B2GP-PLYP-D3(BJ)//ωB97X-D3(BJ) gives the gas-phase dissociative electron attachment e⁻ + AlMe2(SH) → AlMe2⁻ + SH (remark: not checked against measurements) a thermochemical threshold at 0 K of 3.35 eV.
DFT-r2SCAN predicts that an O atom (bonded to 3 In; 3.34 Å from the defect) at an O vacancy (charge 0; the missing O was bonded to 1 In, 1 Ga and 1 Zn; nearest metals Ga at 1.7 Å, Zn at 1.8 Å, In at 2.4 Å, Zn at 3.2 Å and In at 3.4 Å) in amorphous InGaZnO₄ (remark: such values missed their lab check; a learned potential made the glass) has a NQCC C_Q for ¹⁷O of 4.91 MHz and an asymmetry parameter of the nuclear quadrupole interaction of 0.48.
transition-state theory on optB88-vdW//r2SCAN+rVV10 predicts that the reaction MoOF4 → MoF4* + O* on W(110) (clean surface) (at a gas pressure of 10 Pa, in a 1.13 nm² simulation cell) (remark: r2SCAN+rVV10 missed its lab check on sticking probabilities; a higher saddle may lie on the way; a structure isn't fully relaxed; the adsorbed molecule has a nearly broken bond) has a log10 of the net turnover frequency in s⁻¹ at 150 °C, neglecting competing reactions of 4.3, a log10 of the net turnover frequency in s⁻¹ at 250 °C, neglecting competing reactions of 4.2, a log10 of the net turnover frequency in s⁻¹ at 350 °C, neglecting competing reactions of 4.2 and a log10 of the net turnover frequency in s⁻¹ at 450 °C, neglecting competing reactions of 4.1.
r2SCAN+rVV10 on rescaled PBEsol geometries gives the solute Si on the (0001) surface of Ru (P63/mmc) (unreconstructed, with the B step (close-packed, with a triangular microfacet), on the vicinal (01-19) surface with terraces 10.5 Å wide on average, between A and B steps in turn, one Si per 8.1 Å of step) (remark: not checked against measurements) a step binding energy (most stable step site vs. most stable terrace site, positive if the step is favored) of 0.35 eV, a change in step energy per unit length on moving Si from the terrace to the step of -43 meV/Å, a log10 of the step-to-terrace site occupancy ratio (most stable site of each, dilute Boltzmann estimate at 25 °C) of 5.9, a log10 of the step-to-terrace site occupancy ratio (most stable site of each, dilute Boltzmann estimate at 200 °C) of 3.7 and a log10 of the step-to-terrace site occupancy ratio (most stable site of each, dilute Boltzmann estimate at 400 °C) of 2.6.
DFT-r2SCAN gives TaN(001)/m-HfO₂(001)/TaN(001) stack with an interstitial O (N = 7.5×10¹³ cm⁻², 1.9 Å from the electrode's outermost plane at interface 1) (remark: one site in one model; the defect moves or rebonds away from this site; only its sign was checked against measurements) a shift of the metal/oxide barrier for electrons (positive toward higher effective work function) of 0.02 eV.
r2SCAN+rVV10 predicts that EtSH adsorbed on bare Rh(111) (coverage 1.01 per nm², reacted: split into C2H5S (on Rh) and H (on Rh), 1 S-H bond opened) (remark: this method missed its lab check; other products may be lower) has an adsorption energy of the reacted state relative to the gas-phase molecule (negative if exothermic) of -2.95 eV.
HISS + transition-state theory with a kT/h prefactor gives O-vacancy defect near the interface of an amorphous Al₂O₃ film on amorphous In₃GaZn₂O₈ (2.6 Å into the amorphous In3GaZn2O8 from interface 1, total charge +1, reaction: H in the O vacancy → the vacancy + H on a nearby anion) (remark: one path at one site in one model; an end point may not be fully relaxed; more than one step, with one saddle converged; not checked against measurements) a log10 of the zero-point-energy-corrected forward reaction frequency in Hz (s⁻¹) at 125 °C of -6.7 and a log10 of the zero-point-energy-corrected forward reaction frequency in Hz (s⁻¹) at 400 °C of 1.5.
ωB97X-D3(BJ) predicts that gaseous Zr(iPr)Cl3⁺ (doublet, cation of: trichloro(isopropyl)zirconium) has a lowest spin population on an individual chlorine atom from Hirshfeld analysis of 0.00 and a maximum Hirshfeld atomic spin population for Cl of 0.04.
PBEsol on HSE06 geometries predicts that the As_N defect in wurtzite GaN (P6₃mc, #186) (charge +1, spin 1/2, about C1 symmetry, nucleus: N with 4 Ga at 1.91 to 1.97 Å, 3.23 Å from the atom with the most spin) has an isotropic ¹⁴N hfcc of 5.16 MHz, a dipolar hyperfine coupling T of ¹⁴N (A∥ = A_iso + 2T) of 4.24 MHz, a CQ(¹⁴N) of -0.35 MHz and a net spin within the atom's Voronoi cell of 0.082 electrons.
DFT-r2SCAN gives polar orthorhombic (Pca21) Hf0.5Zr0.5O2 with Y on 6.25% of the cation sites and compensating vacancies on 1.56% of the O sites ((111) film at -1% biaxial strain, one quasi-random Hf15Zr15Y2O63 cell, uniform polarization reversal through the tetragonal structure) (remark: the same calculation in r2SCAN+rVV10 missed its lab check; probably an upper bound; real films switch at far lower fields) an intrinsic switching field from the maximum slope of the energy path, forward of 10.2 MV/cm and an intrinsic coercive field from max. dE/dP along the path, backward switching of 8.4 MV/cm.
DFT-r2SCAN predicts that the 180° domain wall on (10-10) in wurtzite SiC (the zigzag inversion boundary IDB*, at -4% biaxial strain across the polar axis) (remark: not checked against measurements) has a σDW of 552.8 mJ/m², a domain-wall motion barrier per unit wall area of 1244.8 mJ/m² and a polarization change across the domain wall of 419.4 μC cm⁻².
DFT (LDA) predicts that a 0°-aligned MoS₂ bilayer undergoing interlayer slip from AbA-BcB to AbA-CaC stacking (4 GPa out-of-plane compression, bottom-to-top site notation, anions capitalized) (remark: not checked against measurements) has a second-order 2D elastic constant C11 of a single sheet of 146.7 N/m and a second-order 2D elastic constant C12 of a single sheet of 33.5 N/m.
scalar-relativistic r2SCAN predicts that a single gas-phase pair of neutral Al and Fe atoms (lowest state found, a positive value means Fe is the positive end of the dipole) has a dipole at 1 Å internuclear separation of 2.40 D, a dipole at 1.1 Å internuclear separation of 2.27 D, a dipole at 1.2 Å internuclear separation of -1.15 D, a dipole at 1.3 Å internuclear separation of -0.63 D, a dipole at 1.4 Å internuclear separation of -0.30 D and a dipole at 1.5 Å internuclear separation of -0.08 D.
DFT-r2SCAN gives the N_Al defect in wurtzite AlN (ground-state structure at each charge state q) (remark: not checked against measurements) a trace of the relaxation volume tensor for q = +1, EF at the VBM of -5.8 Å3, a charge-state +1 relaxation volume, Fermi level pinned to the conduction band edge of 0.9 Å3, a slope of defect formation energy vs. (001) biaxial tensile strain, charge state +1, Fermi level at VBM of 156 meV/%, a dE_f/dε for uniaxial stress ∥ [100] (ε > 0 in tension, q = +1, EF = E_VBM, min. over orientations) of 14 meV/% and a maximum strain derivative of the defect formation energy over orientations, uniaxial tension along [100], charge state +1, Fermi level at the VBM of 139 meV/%.
DFT (LDA) predicts that a perovskite SrTiO₃ supercell of 8 formula units with 2 Ti replaced by Nb and 1 Sr removed (lowest-energy config. found, stress = 0, SG P2, pseudocubic a ≤ b ≤ c, single domain, 0 K, const. strain) (remark: the same calculation in r2SCAN+rVV10 missed its lab check; the cell is polar, so this may be a frozen ferroelectric's response; omits the quantum motion that keeps real SrTiO3 non-polar) has an average static dielectric constant of 167, a static relative permittivity along the a axis of 204, a static relative permittivity along the b axis of 228 and a static permittivity εc of 70.8.
r2SCAN+rVV10 predicts that wurtzite ZnO ((0001) film at -2% biaxial strain) (remark: not checked against measurements) has a thickness-extensional coupling factor squared, k_t² of 5.3 %.